Computed values

MgO (magnesium oxide) (space group P4$_{2}$/mnm, no. 136)
functional: HSE06@PBE
calculated band gap: 5.05 eV
lab value: MgO (Fm-3m): band gap = 7.83 eV

ordered Ga$_{0.875}$Al$_{0.125}$N (space group P3m1, no. 156), biaxially strained by -1% in the (0001) plane
functional: DFT (PBEsol)
energy relative to the unstrained cell: 3.214 meV/atom
mean in-plane stress, positive in tension: -4.497 GPa

ordered FeGa$_{0.6}$Al$_{0.4}$ (space group C2/m, no. 12)
functional: MACE-MPA-0 (machine-learned potential)
bulk modulus: 124 GPa

ordered W$_{0.5}$Mo$_{0.5}$Te$_{2}$ (space group P2$_{1}$/m, no. 11), biaxially strained by +1.2% in the (001) plane
functional: rVV10
volume: 27.1 Å³/atom

B2 AlCo (space group Pm-3m)
functional: PET-OMat-S (machine-learned potential)
shear modulus (Hill average): 101.8 GPa
Young's modulus (Hill average): 256.0 GPa
elastic constant C11: 260.2 GPa
elastic constant C12: 133.9 GPa
elastic constant C44: 140.2 GPa
Poisson's ratio (Hill average): 0.258
lab value: Young's modulus = 300 GPa

CuRuSeTe (space group R3m, no. 160)
functional: DFT (PBEsol)
density of states within about 0.2 eV of the Fermi level: 0.494 states/eV per atom
mean Fermi velocity: 4.184 10⁵ m/s

Pb$_{2}$TiO$_{4}$ (lead titanium oxide) (space group I4/mmm, no. 139)
functional: WC
volume: 14.0 Å³/atom

ordered Ga$_{0.5}$Al$_{0.5}$P$_{0.5}$Sb$_{0.5}$ (space group Pmm2, no. 25)
functional: hybrid DFT (HSE06)
remark: doubtful: the step to a band edge, which was taken from another method's bands, may not hold here
calculated band gap: 0.91 eV

cubic SrSnO$_{3}$
functional: GLLB-SC
remark: doubtful
hole mass (harmonic mean over directions): 1.472 m_e

TiMoS$_{4}$ (titanium molybdenum sulfide) (space group P2/m, no. 10), biaxially strained by +3% in the (001) plane
functional: DFT (LDA)
density of states within about 0.2 eV of the Fermi level: 0.641 states/eV per atom
energy relative to the unstrained cell: 19.01 meV/atom
mean in-plane stress, positive in tension: 5.366 GPa

Co$_{3}$PdSi$_{4}$ (cobalt palladium silicide) (space group R3, no. 146)
functional: MACE-MPA-0 (machine-learned potential)
formation energy: -0.51 eV/atom

AgIn$_{4}$ intermetallic (space group I4/mmm, no. 139)
functional: DFT (r2SCAN)
density of states within about 0.2 eV of the Fermi level: 0.349 states/eV per atom